{"formula": "In-site Ga near the a-HfO₂/a-In₂O₃ interface", "case": "3.1 Å deep in a-In₂O₃, measured from interface 1", "xc": "HISS", "remark": "one site in one model; shallow levels aren't counted", "energetically favored charge state with the Fermi level at the top of the valence band of amorphous In₂O₃ [e]": 2, "stable charge q with the Fermi energy at the amorphous In₂O₃ conduction-band edge [e]": 0.00}